With r²SCAN+D3(BJ), we obtain for LaH$_{2}$I [P$\bar{3}$m1, #164] (strained +1.8% in shear between [11$\bar{2}$0] and [0001]) (remark: without LO-TO splitting) a maximum zone-center phonon frequency (no LO-TO splitting) of 1049 cm^-1.
Calculations on AlZnAuSc [F$\bar{4}$3m, #216] with HSE06 (remark: without LO-TO splitting) yield a maximum zone-center phonon frequency (no LO-TO splitting) of 240 cm^-1.